First-principles data

rutile WO2 in P4_2/mnm (+1% biaxial strain in the (100) plane, other dimensions held) was studied in OFR2, where its N(E) within ~0.2 eV of EF equals 0.313 states/eV per atom, its strain energy per atom equals 4.273 meV per atom and its average in-plane stress (tensile positive) equals 6.359 GPa. Ru4IrPtNi2Al8 in Fmm2 was studied in v2-sregTM, where its R at 589 nm equals 48.95 %, its optical constant n at 589 nm equals 2.749, its extinction coefficient at 589 nm equals 2.736, its optical constant n at 193 nm equals 2.411 and its extinction coefficient at 193 nm equals 1.702. Within DFT-r2SCAN, Mo2 Ta3 W3 in Immm (+2.4% uniaxial strain along [001]) is found to have an average volume per atom of 16.7 Å³/atom. Mg14 O24 Si5 in Pbam was studied in DFT-HSE06, where its calculated Eg equals 6.77 eV. HfTaTi2O8 in C2/m was studied in DFT-r2SCAN, where its calculated Eg equals 0.00 eV. Cl6 In1 K1 Ti1 Tl1 in R3 (+2% biaxial strain in the (11-20) plane) was studied in DFT-PBEsol, where its N(E) within ~0.2 eV of EF equals 0.730 states/eV per atom, its spin polarisation near the Fermi level equals 100 %, its maximum atom-resolved spin moment equals 0.828 Bohr magnetons, its strain energy per atom equals 1.327 meV per atom and its average in-plane stress (tensile positive) equals 0.350 GPa. Within DFT (LDA), GaBr2I in C2/m is found to have a conduction-band effective mass of 1.38 mₑ. Ga3 Ge2 O14 Sr3 Ta1 in P321 (+3% biaxial strain in the (0001) plane) was studied in DFT-PBEsol, where its calculated Eg (direct) equals 3.443 eV. Cl3 K1 Na2 in P-3m1 was studied in DFT-PBEsol, where its average volume per atom equals 24.5 Å³/atom. Within DFT-r2SCAN, Co2 Fe3 Sn3 in Pmmm is found to have a magnetic moment per atom of 1.06 μ_B/atom. BiNbO4 in Cmc21 (-1% uniaxial strain along [100]) was studied in DFT-PBEsol (remark: doubtful), where its conduction-band effective mass equals 0.77 mₑ. C2 Fe1 Y2 in C2/m (no spin) was studied in DFT-PBEsol, where its average volume per atom equals 15.0 Å³/atom. Within r²SCAN+D3(BJ), ordered La2Si0.5Ge0.5Br2 in P2/m (remark: doubtful) is found to have a conduction-band effective mass of 0.42 mₑ. Cr1 Na1 Se2 in P-3m1 was studied in DFT-r2SCAN, where its calculated Eg equals 1.06 eV. C4H12Br4FeP in F-43m (+1% biaxial strain in the (001) plane) was studied in HSE06+D3, where its maximum atom-resolved spin moment equals 3.950 Bohr magnetons, its strain energy per atom equals 0.044 meV per atom and its average in-plane stress (tensile positive) equals 0.134 GPa. Within r²SCAN+rVV10, Ba3 Cr1 O9 Ta2 in P-3m1 (-1% uniaxial strain along [0001]) is found to have a magnetic moment per atom of 0.13 μ_B/atom. Within DFT-PBEsol, Sn5Ge2Pb3 in R3m is found to have an average volume per atom of 34.3 Å³/atom. ordered MnVSe1.5S1.5 in Pm was studied in DFT-r2SCAN, where its magnetic moment per atom equals 1.20 μ_B/atom. Mn3 Ni6 Pd1 Pt2 in Pmm2 was studied in SevenNet-l3i5 (machine-learned potential), where its bulk elastic modulus equals 174 GPa. Within DFT-PBEsol, In3Se3S in R-3m is found to have an average volume per atom of 26.3 Å³/atom. Within DFT-r2SCAN, Al2 Pt1 Ti1 in P4/mmm is found to have a Debye temperature derived from elastic moduli of 385.1 K. Within MACE-MPA-0 (machine-learned potential), Ce1 Co1 Ir1 Si2 in C2 is found to have a transverse sound velocity vt of the polycrystalline aggregate of 2.919 km/s and a Debye temperature derived from elastic moduli of 382.2 K. C6H6N2O2Te in P-1 was studied in r²SCAN+rVV10, where its reciprocal of the direction-averaged inverse hole effective mass equals 2.115 mₑ. In1 Ir1 S4 in P2/m was studied in DFT-r2SCAN, where its reciprocal of the direction-averaged inverse hole effective mass equals 0.702 mₑ, its Hill-averaged shear modulus GH equals 40.43 GPa, its VRH Young's modulus equals 101.9 GPa, its Poisson's ratio (Hill) equals 0.261 and its longitudinal wave velocity of the polycrystalline aggregate equals 4.494 km/s.